RPBE on rescaled r2SCAN geometries predicts that a free-standing 5.01 nm thick (100) film of Ir (Fm-3m) (26 atomic layers) (remark: not checked against measurements) has an energy ΔE above the bulk crystalline phase (T = 0 K) of 0.095 eV per atom and an energy relative to bulk, normalised to the nominal surface area (T = 0 K) of 2.62 J/m². PBEsol on rescaled r2SCAN geometries predicts that a self-supporting film (orientation (100), thickness 1.26 nm) of Cu3Al (Pmmn) (with the a axis shorter than b, 6 atomic layers) (remark: not checked against measurements) has an energy ΔE above the bulk crystalline phase (T = 0 K) of 0.184 eV per atom and an energy relative to bulk, normalised to the nominal surface area (T = 0 K) of 1.54 J/m². r2SCAN meta-GGA predicts that a free-standing 1.32 nm diameter [001] nanowire of ZrSi2 (Cmcm) (30 atoms per repeat, as Zr10Si20) (remark: not checked against measurements) has an energy ΔE above the bulk crystalline phase (T = 0 K) of 0.561 eV per atom and an energy relative to bulk, normalised to the nominal surface area (T = 0 K) of 1.77 J/m². RPBE on rescaled r2SCAN geometries gives a self-supporting film (orientation (110), thickness 1.1 nm) of Os2Al3 (I4/mmm) (5 atomic layers) (remark: not checked against measurements) an energy ΔE above the bulk crystalline phase (T = 0 K) of 0.313 eV per atom and an energy relative to bulk, normalised to the nominal surface area (T = 0 K) of 1.97 J/m². r2SCAN meta-GGA gives a free-standing 0.56 nm thick (100) film of PdSi (Pnma) (8 atomic layers, both faces Si-terminated and cut 0.97 Å above the next Pd layer) (remark: not checked against measurements) an energy ΔE above the bulk crystalline phase (T = 0 K) of 0.536 eV per atom and an energy relative to bulk, normalised to the nominal surface area (T = 0 K) of 1.62 J/m². PBEsol on rescaled r2SCAN geometries gives a suspended 1.19 nm diameter [110]-oriented nanowire of Al2Sc (Fd-3m) (33 atoms per repeat, as Al22Sc11) (remark: not checked against measurements) an energy ΔE above the bulk crystalline phase (T = 0 K) of 0.613 eV per atom and an energy relative to bulk, normalised to the nominal surface area (T = 0 K) of 1.64 J/m². r2SCAN meta-GGA predicts that a suspended 1.6 nm diameter [2-1-10]-oriented nanowire of Al3Ir (P63/mmc) (56 atoms per repeat, as Al42Ir14) (remark: not checked against measurements; partly reconstructed from the ideal cut) has an energy ΔE above the bulk crystalline phase (T = 0 K) of 0.382 eV per atom and an energy relative to bulk, normalised to the nominal surface area (T = 0 K) of 1.60 J/m². RPBE on rescaled r2SCAN geometries predicts that a self-supporting film (orientation (101), thickness 1.32 nm) of Pt2Si (I4/mmm) (12 atomic layers, both faces Pt-terminated and cut 0.82 Å above the next Si layer) (remark: not checked against measurements) has an energy ΔE above the bulk crystalline phase (T = 0 K) of 0.158 eV per atom and an energy relative to bulk, normalised to the nominal surface area (T = 0 K) of 1.05 J/m². RPBE on rescaled r2SCAN geometries gives a free-standing 0.81 nm diameter [100] nanowire of Ni2Si (Pnma) (24 atoms per repeat, as Ni16Si8) (remark: not checked against measurements; partly reconstructed from the ideal cut) an energy ΔE above the bulk crystalline phase (T = 0 K) of 0.638 eV per atom and an energy relative to bulk, normalised to the nominal surface area (T = 0 K) of 1.87 J/m². r2SCAN meta-GGA gives a self-supporting film (orientation (010), thickness 0.93 nm) of RhSi (Pnma) (6 atomic layers) (remark: not checked against measurements) an energy ΔE above the bulk crystalline phase (T = 0 K) of 0.343 eV per atom and an energy relative to bulk, normalised to the nominal surface area (T = 0 K) of 1.86 J/m².